Simulation summary

mBEEF gives Pd<sub>5</sub>Ag<sub>2</sub>Te [I4mm, No. 107] (under uniaxial strain of -2.4% in the [001] direction) a theoretical E<sub>g</sub> of 0.00 eV.